First-principles data

When ZrFeRhGa (F-43m, no. 216) is calculated with HSEsol, the bulk modulus B is 209 GPa. We ran HSE06 hybrid DFT on RbK2NaI4 (P2/m, no. 10) and found that its bulk modulus B is 12 GPa.